Simulation summary

Crystal & Space group & Case & Method & Computed largest gap near E$_{F}$ [eV] & Computed energy separation between the highest filled and lowest empty states [eV] \\
\hline
InNbO$_{4}$ & C2/m & Cd-on-In substitution, sublattice concentration 1/6 & r²SCAN+rVV10 & 3.951 & 0.000 \\